Simulation summary

Formula	System	Method	Remark	ω_max of H (harmonic) [1/cm]	Bader atomic charge of H [e]
H at an O vacancy site in amorphous In Ga oxide with In and Ga in the atomic ratio 1:1	q = +1, H–Ga = 1.68 Å, H–In = 1.92 Å, nearest O at 2.63 Å from H	DFT (r2SCAN)	a learned potential made the glass; this method's wavenumbers just missed their lab check	1716	-0.49
interstitial H in amorphous In-Ga oxide (In:Ga = 1:2)	charge -1, with H bonded to In at 1.84 Å, Ga at 2.15 Å, and 2.59 Å from the nearest O	DFT (r2SCAN)	a learned potential made the glass; this method's wavenumbers just missed their lab check	1347	-0.45
hydrogen interstitial in melt-quenched amorphous InGaZnO4 (270 K/ps)	defect charge -1, Ga–H bond of 1.56 Å, H to nearest O 2.60 Å	DFT (r2SCAN)	a learned potential made the glass; this method's wavenumbers just missed their lab check	1899	-0.39
single hydrogen atom at an oxygen vacancy site in amorphous In-Ga-Zn oxide, cation ratio In:Ga:Zn = 2:1:3	charge state -1, H–Zn bonds 1.61 and 1.96 Å, H–In bond 2.43 Å, shortest H–O distance 2.45 Å	DFT (r2SCAN)	a learned potential made the glass; this method's wavenumbers just missed their lab check	1645	-0.46
single hydrogen atom at an oxygen vacancy site in amorphous In-Ga-Zn oxide, cation ratio In:Ga:Zn = 1:3:6	+1 charge state, H–Ga bond lengths 1.68 Å and 1.69 Å, shortest H···O distance 2.66 Å	DFT (r2SCAN)	a learned potential made the glass; this method's wavenumbers just missed their lab check	1681	-0.46
an O vacancy holding one H in amorphous In-Zn oxide (In:Zn = 2:1)	charge +1, with H bonded to Zn at 1.62 Å, In at 2.13 Å, In at 2.23 Å, and 2.49 Å from the nearest O	DFT (r2SCAN)	a learned potential made the glass; this method's wavenumbers just missed their lab check	1624	-0.48
amorphous indium gallium zinc oxide (In:Ga:Zn = 3:1:2 in atomic ratio) with interstitial hydrogen	q = -1, H–Zn = 1.68 Å, H–In = 1.92 Å, nearest O at 2.49 Å from H	DFT (r2SCAN)	a learned potential made the glass; this method's wavenumbers just missed their lab check	1620	-0.48
single hydrogen atom at an oxygen vacancy site in amorphous In-Ga-Zn oxide, cation ratio In:Ga:Zn = 1:1:4	q = -1, H–Ga = 1.61 Å, H–Zn = 1.80 Å, nearest O at 2.78 Å from H	DFT (r2SCAN)	a learned potential made the glass; this method's wavenumbers just missed their lab check	1725	-0.47
single hydrogen atom at an oxygen vacancy site in amorphous In-Sn-Zn oxide, cation ratio In:Sn:Zn = 3:1:2	q = -1, H–Sn = 1.82 Å, H–In = 2.24 Å, nearest O at 2.69 Å from H	DFT (r2SCAN)	a learned potential made the glass; this method's wavenumbers just missed their lab check	1454	-0.48
hydrogen interstitial in a-Ga2O3	defect charge -1, Ga–H bond of 1.54 Å, H to nearest O 2.32 Å	DFT (r2SCAN)	a learned potential made the glass; this method's wavenumbers just missed their lab check	2037	-0.36
single hydrogen atom at an oxygen vacancy site in amorphous In-Sn-Zn oxide, cation ratio In:Sn:Zn = 1:1:1	charge -1, with H bonded to In at 1.79 Å, Zn at 2.12 Å, In at 2.31 Å, and 2.41 Å from the nearest O	DFT (r2SCAN)	a learned potential made the glass; this method's wavenumbers just missed their lab check	1591	-0.43
H interstitial in an amorphous Ga-Zn mixed oxide (Ga:Zn = 5:1 by moles of metal)	q = -1, H–Zn = 1.61 Å, H–Ga = 1.75 Å, nearest O at 2.35 Å from H	DFT (r2SCAN)	a learned potential made the glass; this method's wavenumbers just missed their lab check	1668	-0.44
H at an O vacancy site in amorphous In Sn oxide with In and Sn in the atomic ratio 9:1	+1 charge state, H–In bond lengths 1.94 Å and 1.96 Å, shortest H···O distance 2.61 Å	DFT (r2SCAN)	a learned potential made the glass; this method's wavenumbers just missed their lab check	1415	-0.50
an O vacancy holding one H in amorphous In-Ga-Zn oxide (In:Ga:Zn = 5:1:3)	charge +1, with H bonded to Zn at 1.64 Å, In at 2.33 Å, and 2.73 Å from the nearest O	DFT (r2SCAN)	a learned potential made the glass; this method's wavenumbers just missed their lab check	1475	-0.46
substitutional hydrogen on an oxygen site (H_O) in amorphous In2O3	defect charge state +1, H environment: 3 bonded In (1.88, 2.35, 2.42 Å), nearest O (2.86 Å)	DFT (r2SCAN)	a learned potential made the glass; this method's wavenumbers just missed their lab check	1215	-0.46
single hydrogen atom at an oxygen vacancy site in amorphous In-Ga-Zn oxide, cation ratio In:Ga:Zn = 4:1:1	charge +1, with H bonded to Ga at 1.79 Å, Zn at 2.21 Å, In at 2.28 Å, and 2.48 Å from the nearest O	DFT (r2SCAN)	a learned potential made the glass; this method's wavenumbers just missed their lab check	1180	-0.53
H interstitial in an amorphous Ga-Zn mixed oxide (Ga:Zn = 2:1 by moles of metal)	defect charge -1, Ga–H bond of 1.59 Å, H to nearest O 2.54 Å	DFT (r2SCAN)	a learned potential made the glass; this method's wavenumbers just missed their lab check	1831	-0.45
H at an O vacancy site in amorphous Ga Zn oxide with Ga and Zn in the atomic ratio 1:2	-1 charge state, H–Zn bond lengths 1.62 Å and 1.85 Å, shortest H···O distance 2.64 Å	DFT (r2SCAN)	a learned potential made the glass; this method's wavenumbers just missed their lab check	1561	-0.43
amorphous indium gallium zinc oxide (In:Ga:Zn = 2:1:2 in atomic ratio) with interstitial hydrogen	-1 charge state, H–Zn bond lengths 1.59 Å and 1.75 Å, shortest H···O distance 2.41 Å	DFT (r2SCAN)	a learned potential made the glass; this method's wavenumbers just missed their lab check	1769	-0.41
H interstitial in an amorphous In-Ga mixed oxide (In:Ga = 2:1 by moles of metal)	defect charge -1, In–H bond of 1.75 Å, H to nearest O 2.49 Å	DFT (r2SCAN)	a learned potential made the glass; this method's wavenumbers just missed their lab check	1683	-0.36
H interstitial in an amorphous In-Ga mixed oxide (In:Ga = 3:1 by moles of metal)	-1 charge state, H–In bond lengths 1.74 Å and 2.09 Å, shortest H···O distance 2.40 Å	DFT (r2SCAN)	a learned potential made the glass; this method's wavenumbers just missed their lab check	1848	-0.42
H at an O vacancy site in amorphous In Zn oxide with In and Zn in the atomic ratio 1:5	defect charge state +1, H environment: 3 bonded Zn (1.71, 1.73, 2.23 Å), nearest O (2.60 Å)	DFT (r2SCAN)	a learned potential made the glass; this method's wavenumbers just missed their lab check	1383	-0.46
an O vacancy holding one H in amorphous In-Ga-Zn oxide (In:Ga:Zn = 1:1:2)	charge -1, with H bonded to Zn at 1.61 Å, Ga at 1.72 Å, and 2.29 Å from the nearest O	DFT (r2SCAN)	a learned potential made the glass; this method's wavenumbers just missed their lab check	1798	-0.49
single hydrogen atom at an oxygen vacancy site in amorphous In-Ga-Zn oxide, cation ratio In:Ga:Zn = 3:2:1	q = +1, H–Zn = 1.64 Å, H–Ga = 1.72 Å, nearest O at 2.50 Å from H	DFT (r2SCAN)	a learned potential made the glass; this method's wavenumbers just missed their lab check	1701	-0.45